Simulation summary

| compound | space group | method | result |
|---|---|---|---|
| Ti₆NbNi₅ | Cmmm | DFT-r2SCAN | average QTAIM atomic volume of Ti 10.4 Å^3; average QTAIM atomic volume of Nb 19.4 Å^3; average QTAIM atomic volume of Ni 17.0 Å^3 |
| YSc2Ru2 | P4/mbm | DFT-r2SCAN | average QTAIM atomic volume of Y 17.6 Å^3; average QTAIM atomic volume of Sc 11.2 Å^3; average QTAIM atomic volume of Ru 28.3 Å^3 |
| BiPtTeO₆ | P3̄1c | DFT-r2SCAN | average QTAIM atomic volume of Bi 18.9 Å^3; average QTAIM atomic volume of Pt 13.3 Å^3; average QTAIM atomic volume of Te 10.3 Å^3; average QTAIM atomic volume of O 13.6 Å^3 |
| AgPtIO6 | P-31c | DFT-r2SCAN | average QTAIM atomic volume of Ag 18.0 Å^3; average QTAIM atomic volume of Pt 12.9 Å^3; average QTAIM atomic volume of I 9.4 Å^3; average QTAIM atomic volume of O 13.3 Å^3 |